Calculated properties

| Compound | Symmetry | Method | Stabilisation energy of the polar phase relative to the non-polar reference [meV/atom] | Barrier height ΔE for switching the polarization from +P to −P [meV/atom] |
|---|---|---|---|---|
| LiMnF3 | Pc, monoclinic | r²SCAN+U, an upper bound | 31.9 | 83.4 |